DFT results

When perovskite KMgF3 in Pm-3m (gap: G0W0) is calculated with the Bethe-Salpeter equation (on r2SCAN's bands, from G0W0's gap), the calculated photon energy of the first bright exciton (counted from G0W0's gap) is 11.13 eV.